Simulation summary

| Compound | Symmetry | Functional | Magnetization M [μB per atom] |
|---|---|---|---|
| dicobalt phosphide | Fm-3m, No. 225 | PBE | 0.0 |